First-principles data

hexagonal Rb3V2Br9 (space group No. 194) by r2SCAN+U+rVV10 → site moments (V) 1.81 μB
monoclinic CrTa6C3S6 (space group No. 12) by r²SCAN → band centre from the Fermi level (filled shells, S 3p) -4.49 eV
trigonal KMgAlCl6 (space group No. 163) by r2SCAN+rVV10 → hole mass (in the ab plane) 5.1 m_e, hole mass (along c) 12 m_e
RhSbTe (space group Pca21) by r²SCAN → energy above hull 0.0 meV/atom, cohesive energy 3.98 eV/atom, density 8.72 g/cm³, formation energy with spin-orbit coupling -0.551 eV/atom; vs experimental value: RhSbTe (pyrite type): density = 8.96 g/cm³ (298 K, X-ray density)